Calculated properties

Nb₃Au [P4/mmm, tetragonal] / PET-OMAD-S (machine-learned potential) / Voigt–Reuss–Hill shear modulus 44.95 GPa / modulus of elasticity (Hill average) 123.9 GPa / c11 218.3 GPa / c12 160.5 GPa / c13 132.4 GPa / c33 235.1 GPa
CuInSTe [I2₁2₁2₁, orthorhombic] / PBEsol / Voigt–Reuss–Hill shear modulus 22.23 GPa / modulus of elasticity (Hill average) 59.47 GPa / νH 0.338 / aggregate compressional wave velocity VP 4.014 km/s / isotropic aggregate VS 1.986 km/s / Debye temperature from elastic constants 227.3 K
MgGaAlSe3Te [P1] / PET-OMAD-S+D3(BJ) (machine-learned potential) / Voigt–Reuss–Hill shear modulus 19.56 GPa / modulus of elasticity (Hill average) 50.10 GPa / νH 0.281 / aggregate compressional wave velocity VP 3.751 km/s / isotropic aggregate VS 2.071 km/s / Debye temperature from elastic constants 234.2 K
Gd₂MnFe₂ [Immm, orthorhombic] / MACE-MPA-0 (machine-learned potential) (remark: doubtful: it relaxed to a cell whose proportions differ from the given one's by over 8%) / Voigt–Reuss–Hill shear modulus 25.11 GPa / modulus of elasticity (Hill average) 66.86 GPa / νH 0.331 / aggregate compressional wave velocity VP 3.406 km/s / isotropic aggregate VS 1.711 km/s / Debye temperature from elastic constants 215.5 K
CoPt₅Cu₆ [P6̄2m, hexagonal] / r2SCAN (remark: doubtful) / Voigt–Reuss–Hill shear modulus 68.03 GPa / modulus of elasticity (Hill average) 183.8 GPa / highest Γ-point phonon frequency of the simulation cell 236.5 cm^-1 / CoCu–PtCu mixing energy (P63/mmc endmembers as reference) 12.72 meV/atom / νH 0.351 / aggregate compressional wave velocity VP 4.492 km/s
Cr2CSn [P63/mmc] / SevenNet-0 (machine-learned potential) / Voigt–Reuss–Hill shear modulus 40.98 GPa / modulus of elasticity (Hill average) 113.1 GPa / c11 214.6 GPa / c12 141.9 GPa / c13 125.8 GPa / c33 202.2 GPa
ZrGe₄SiN₈ [R3m, rhombohedral] / PET-OMat-S (machine-learned potential) / Voigt–Reuss–Hill shear modulus 127.5 GPa / modulus of elasticity (Hill average) 313.9 GPa / c11 405.3 GPa / c12 104.6 GPa / c13 93.75 GPa / c33 359.0 GPa
RhPtAl₂ [P4/mmm, tetragonal] / MACE-MPA-0 (machine-learned potential) / Voigt–Reuss–Hill shear modulus 72.11 GPa / modulus of elasticity (Hill average) 193.2 GPa / c11 294.0 GPa / c12 135.0 GPa / c13 175.3 GPa / c33 252.1 GPa
Gd₃As₂Bi [P3̄m1, trigonal] / MACE-MPA-0 (machine-learned potential) / Voigt–Reuss–Hill shear modulus 36.66 GPa / modulus of elasticity (Hill average) 92.63 GPa / c11 109.5 GPa / c12 34.19 GPa / c13 50.47 GPa / c33 97.86 GPa
CaZrN₂ [R3̄m, rhombohedral] / PBEsol / Voigt–Reuss–Hill shear modulus 132.2 GPa / modulus of elasticity (Hill average) 317.0 GPa / c11 376.2 GPa / c12 88.00 GPa / c13 76.40 GPa
TiRu₂RhAl₂ [P4mm, tetragonal] / PET-OMat-S (machine-learned potential) / Voigt–Reuss–Hill shear modulus 99.91 GPa / modulus of elasticity (Hill average) 255.8 GPa / c11 334.2 GPa / c12 129.1 GPa / c13 117.6 GPa / c33 349.1 GPa
In₄GaNAs₄ [I4̄, tetragonal] / PET-OMAD-S (machine-learned potential) / Voigt–Reuss–Hill shear modulus 30.16 GPa / modulus of elasticity (Hill average) 78.36 GPa / c11 99.43 GPa / c12 43.46 GPa / c13 52.04 GPa / c33 91.29 GPa
K2SeSO8 [P1] / PBEsol / Voigt–Reuss–Hill shear modulus 8.75 GPa / modulus of elasticity (Hill average) 22.27 GPa / highest Γ-point phonon frequency of the simulation cell 1250 cm^-1 / KSO₄–KSeO₄ mixing energy (P1̄ endmembers as reference) 2.098 meV/atom / νH 0.272 / aggregate compressional wave velocity VP 3.261 km/s
RuCoGa₂ [P4/mmm, tetragonal] / PET-OMat-S (machine-learned potential) / Voigt–Reuss–Hill shear modulus 85.36 GPa / modulus of elasticity (Hill average) 221.5 GPa / c11 295.9 GPa / c12 110.9 GPa / c13 137.9 GPa / c33 275.9 GPa
La₂RuP [Amm2, orthorhombic] / PET-OMAD-S (machine-learned potential) (remark: doubtful: it relaxed to a cell whose proportions differ from the given one's by over 8%) / Voigt–Reuss–Hill shear modulus 12.55 GPa / modulus of elasticity (Hill average) 35.36 GPa / νH 0.409 / aggregate compressional wave velocity VP 3.359 km/s / isotropic aggregate VS 1.317 km/s / Debye temperature from elastic constants 155.1 K
strontium hexafluoroplumbate [R3̄, rhombohedral] / SevenNet-l3i5 (machine-learned potential) / Voigt–Reuss–Hill shear modulus 7.59 GPa / modulus of elasticity (Hill average) 20.84 GPa / c11 39.68 GPa / c12 27.08 GPa / c13 8.42 GPa / c33 83.02 GPa